Calculated properties

GaHf2O6Rb (P4/mmm), P = 10 GPa
functional: r2SCAN
a-axis lattice constant: 5.857 Å
lattice parameter c: 3.974 Å
crystallographic density Dx: 7.408 g/cm^3
mean nearest-neighbour (NN) spacing: 2.035 Å
minimum first-shell distance around Ga: 1.895 Å
maximum distance from Ga to its first-shell neighbors: 1.895 Å

Bi4CdGa4Se (R3m), P = 4 GPa
functional: r2SCAN
a-axis lattice constant: 4.358 Å
lattice parameter c: 53.17 Å
crystallographic density Dx: 7.441 g/cm^3
mean nearest-neighbour (NN) spacing: 2.620 Å
minimum first-shell distance around Se: 2.417 Å
maximum distance from Se to its first-shell neighbors: 2.668 Å

Cu2HgS2SeSiTe (P1), (001) in-plane biaxial strain of -1.5%
functional: HSE06
a-axis lattice constant: 5.632 Å
b-axis length: 5.640 Å
lattice parameter c: 6.768 Å
crystallographic density Dx: 5.891 g/cm^3
mean nearest-neighbour (NN) spacing: 2.306 Å
minimum first-shell distance around Te: 2.501 Å

Cd3S3SeZn (Amm2)
functional: PBEsol
a-axis lattice constant: 4.075 Å
b-axis length: 8.187 Å
lattice parameter c: 11.59 Å
crystallographic density Dx: 4.964 g/cm^3
mean nearest-neighbour (NN) spacing: 2.458 Å

AuInMg2S4 (I-42m), (001) in-plane biaxial strain of +1%
functional: HSE06
a-axis lattice constant: 5.825 Å
lattice parameter c: 11.06 Å
crystallographic density Dx: 4.324 g/cm^3
mean nearest-neighbour (NN) spacing: 2.468 Å
minimum first-shell distance around In: 2.470 Å
maximum distance from In to its first-shell neighbors: 2.470 Å

AgLi5O4 (C2/m)
functional: r2SCAN
a-axis lattice constant: 4.673 Å
b-axis length: 9.476 Å
lattice parameter c: 4.649 Å
crystallographic density Dx: 3.412 g/cm^3
mean nearest-neighbour (NN) spacing: 1.947 Å
conventional unit cell angle β: 102.4 deg

SbY2 (P4/nmm)
functional: r2SCAN
a-axis lattice constant: 4.482 Å
lattice parameter c: 8.451 Å
crystallographic density Dx: 5.859 g/cm^3
mean nearest-neighbour (NN) spacing: 3.136 Å

CdPb2S2Se2Sn (Pm)
functional: r2SCAN
a-axis lattice constant: 7.279 Å
b-axis length: 4.182 Å
lattice parameter c: 20.34 Å
crystallographic density Dx: 6.979 g/cm^3
conventional unit cell angle β: 90.20 deg

Hg4SSeTe6Zn4 (P1), (001) in-plane biaxial strain of +2.4%
functional: r2SCAN
a-axis lattice constant: 8.640 Å
b-axis length: 8.647 Å
lattice parameter c: 8.664 Å
crystallographic density Dx: 6.548 g/cm^3
mean nearest-neighbour (NN) spacing: 2.609 Å
minimum first-shell distance around Se: 2.497 Å

Al2C4Ti3W3 (P3m1)
functional: r2SCAN
a-axis lattice constant: 3.007 Å
lattice parameter c: 18.71 Å
crystallographic density Dx: 9.038 g/cm^3
mean nearest-neighbour (NN) spacing: 2.227 Å
minimum first-shell distance around W: 2.107 Å
maximum distance from W to its first-shell neighbors: 2.127 Å

GaInSe3TeZn (P1)
functional: HSE06
a-axis lattice constant: 5.888 Å
b-axis length: 5.884 Å
lattice parameter c: 6.903 Å
crystallographic density Dx: 5.221 g/cm^3
mean nearest-neighbour (NN) spacing: 2.488 Å
minimum first-shell distance around Se: 2.425 Å

AsO6PtTl (P312)
functional: r2SCAN
a-axis lattice constant: 5.083 Å
lattice parameter c: 4.721 Å
crystallographic density Dx: 8.966 g/cm^3
mean nearest-neighbour (NN) spacing: 1.915 Å

C3SiZr8 (R-3m), P = 12 GPa
functional: r2SCAN
a-axis lattice constant: 6.554 Å
lattice parameter c: 16.67 Å
crystallographic density Dx: 6.378 g/cm^3
mean nearest-neighbour (NN) spacing: 2.288 Å
minimum first-shell distance around Zr: 2.264 Å
maximum distance from Zr to its first-shell neighbors: 2.473 Å

La2Cu2AlInGa4 (Pmm2), +0.75% biaxial strain in the (100) plane
functional: r2SCAN
a-axis lattice constant: 4.279 Å
b-axis length: 4.347 Å
lattice parameter c: 10.81 Å
crystallographic density Dx: 6.821 g/cm^3
mean nearest-neighbour (NN) spacing: 2.615 Å
minimum first-shell distance around Ga: 2.413 Å

TiV2NbO8 (C222)
functional: r2SCAN
a-axis lattice constant: 5.366 Å
b-axis length: 9.694 Å
lattice parameter c: 5.381 Å
crystallographic density Dx: 4.398 g/cm^3
mean nearest-neighbour (NN) spacing: 1.935 Å

O9Sr3Ta2Ti (P-3m1), -2.4% [11-20] uniaxial strain
functional: r2SCAN
a-axis lattice constant: 5.641 Å
lattice parameter c: 6.984 Å
crystallographic density Dx: 7.156 g/cm^3
mean nearest-neighbour (NN) spacing: 2.138 Å
minimum first-shell distance around Ti: 1.978 Å
maximum distance from Ti to its first-shell neighbors: 2.005 Å